PBE gives orthorhombic TaSiCSn (#25) (5 GPa) a DOS within ~0.2 eV of E_F of 0.527 states/eV per atom.

PBE predicts that orthorhombic Ni3CoHf2Si4 (#21) ((001) in-plane biaxial strain of -0.75%) has a DOS within ~0.2 eV of E_F of 0.541 states/eV per atom, a spin polarisation in the vicinity of the Fermi level of 1.90 %, a maximum local spin moment of 0.582 Bohr magnetons, a strain energy E_s of 1.684 meV/atom and an average in-plane stress (σ_xx + σ_yy)/2 (tensile > 0) of -2.463 GPa.

PBE+D3(BJ) predicts that rhombohedral Pt2Te3 (#166) has a DOS within ~0.2 eV of E_F of 0.283 states/eV per atom.

vdW-DF-cx gives rhombohedral PbBeSTe (#160) (uniaxial strain ε = +1.2% along [11-20]) (remark: doubtful) a DOS within ~0.2 eV of E_F of 0.260 states/eV per atom.

PBEsol gives MoPt2-type Ni2V a DOS within ~0.2 eV of E_F of 0.896 states/eV per atom and a ⟨v_F⟩ of 3.327 10⁵ m/s.

revPBE+D3(BJ) predicts that tetragonal AuSbS2 (#99) (uniaxial strain ε = +2.4% along [110]) has a DOS within ~0.2 eV of E_F of 0.230 states/eV per atom, a ⟨v_F⟩ of 10.54 10⁵ m/s and a σ_uniaxial (tensile > 0) of 3.205 GPa.

PBE gives rhombohedral Ti4C3N (#166) a DOS within ~0.2 eV of E_F of 0.208 states/eV per atom.

r2SCAN+rVV10 gives hexagonal MnTaSi (#189) a DOS within ~0.2 eV of E_F of 0.842 states/eV per atom, a spin polarisation in the vicinity of the Fermi level of -54.63 % and a maximum local spin moment of 2.390 Bohr magnetons.

PBEsol gives trigonal WNb4CN4 (#156) a DOS within ~0.2 eV of E_F of 0.216 states/eV per atom.

PBEsol gives PtNiAl2 (P21) (-0.8% biaxial strain in the (010) plane) (remark: doubtful) a DOS within ~0.2 eV of E_F of 0.220 states/eV per atom.

r²SCAN predicts that SrIn2Ag (P4/mmm) (+3% uniaxial strain along [100], other dimensions held) has a DOS within ~0.2 eV of E_F of 0.366 states/eV per atom and a ⟨v_F⟩ of 6.908 10⁵ m/s.

PBE predicts that tetragonal PdHf2H2 (#139) ((001) in-plane biaxial strain of +3%) has a DOS within ~0.2 eV of E_F of 0.665 states/eV per atom, a strain energy E_s of 5.743 meV/atom and an average in-plane stress (σ_xx + σ_yy)/2 (tensile > 0) of 1.959 GPa.

LDA gives tetragonal ReK2F4Cl2 (#123) (remark: doubtful) a DOS within ~0.2 eV of E_F of 0.424 states/eV per atom.

PBEsol gives cubic NbHfSnPbO6 (#216) a DOS within ~0.2 eV of E_F of 0.408 states/eV per atom.

vdW-DF-C09 gives orthorhombic GaAl3N2As2 (#42) (under +4.5% shear between [001] and [010]) a DOS within ~0.2 eV of E_F of 0.159 states/eV per atom.

PBE+D3(BJ) predicts that Hf3S3Te2Se (P31m) (remark: doubtful) has a DOS within ~0.2 eV of E_F of 0.098 states/eV per atom.